Within r2SCAN+rVV10, RbBiTe2 in No. 166 is found to have a lattice thermal conductivity along a at 300 K by the Boltzmann equation in r2SCAN of 1.71 W/(m K), a lattice thermal conductivity along b at 300 K by the Boltzmann equation in r2SCAN of 1.71 W/(m K), a lattice thermal conductivity along c at 300 K by the Boltzmann equation in r2SCAN of 1.45 W/(m K), a free path beyond which half of the heat is carried at 300 K by the Boltzmann equation in r2SCAN of 9.4 nm, a mean lattice thermal conductivity with one isotope of each element at 300 K by the Boltzmann equation in r2SCAN of 1.63 W/(m K) and a share of the heat-carrying phonons' scattering that is by four-phonon collisions at 300 K by the Boltzmann equation in r2SCAN of 11.9 %. Ag2GaAlSe2S2 in No. 5 was studied in r2SCAN, where its lattice thermal conductivity along a at 300 K by the Boltzmann equation in r2SCAN equals 0.67 W/(m K), its lattice thermal conductivity along b at 300 K by the Boltzmann equation in r2SCAN equals 0.52 W/(m K), its lattice thermal conductivity along c at 300 K by the Boltzmann equation in r2SCAN equals 0.74 W/(m K), its free path beyond which half of the heat is carried at 300 K by the Boltzmann equation in r2SCAN equals 4.3 nm, its mean lattice thermal conductivity with one isotope of each element at 300 K by the Boltzmann equation in r2SCAN equals 0.61 W/(m K) and its share of the heat-carrying phonons' scattering that is by four-phonon collisions at 300 K by the Boltzmann equation in r2SCAN equals 25.6 %. LiGdCl4 in I41/a was studied in r2SCAN+rVV10 (remark: without scattering by spins), where its lattice thermal conductivity along a at 300 K by the Boltzmann equation in r2SCAN equals 1.55 W/(m K), its lattice thermal conductivity along b at 300 K by the Boltzmann equation in r2SCAN equals 1.55 W/(m K), its lattice thermal conductivity along c at 300 K by the Boltzmann equation in r2SCAN equals 1.76 W/(m K), its mean lattice thermal conductivity with one isotope of each element at 300 K by the Boltzmann equation in r2SCAN equals 1.63 W/(m K) and its lattice thermal conductivity in its best direction at 300 K by the Boltzmann equation in r2SCAN equals 1.76 W/(m K). Y3AlS6 in No. 36 was studied in r2SCAN, where its lattice thermal conductivity along a at 300 K by the Boltzmann equation in r2SCAN equals 3.71 W/(m K), its lattice thermal conductivity along b at 300 K by the Boltzmann equation in r2SCAN equals 2.54 W/(m K), its lattice thermal conductivity along c at 300 K by the Boltzmann equation in r2SCAN equals 3.92 W/(m K), its free path beyond which half of the heat is carried at 300 K by the Boltzmann equation in r2SCAN equals 48.6 nm, its mean lattice thermal conductivity with one isotope of each element at 300 K by the Boltzmann equation in r2SCAN equals 3.40 W/(m K) and its share of the heat-carrying phonons' scattering that is by four-phonon collisions at 300 K by the Boltzmann equation in r2SCAN equals 4.5 %.